Within DFT-PBE, Cs3VS4 (space group Cmc2_1, #36) is found to have a density of 3.18 g/cm³, an energy above competing phases of 32 meV/atom and a cohesive energy of 3.68 eV/atom.